Task: estimate the r2SCAN result for a neutral P-site vacancy (VP) in In2PSb (P3m1, No. 156) (36-atom supercell, referenced to the pure elements).
Answer: formation energy E_f 2.20 eV

Q: What does rev-vdW-DF2 give for neutral antisite Te on the Se sublattice (TeSe) (site 1 of 2) in W2SSe2Te (P3m1, No. 156) (24-atom supercell, referenced to the pure elements)?
A: The formation energy E_f is 0.83 eV.

Q: What does r2SCAN+D3(BJ)-ATM give for a neutral O interstitial (O_i) in SnGeO4 (Cmmm, No. 65) (24-atom supercell, referenced to the pure elements)?
A: The formation energy E_f is 2.18 eV.

Task: estimate the PBE result for a neutral H interstitial in Hf3ZrO8 (I-42m) (24-atom cell, from the pure elements).
Answer: formation energy E_f 2.88 eV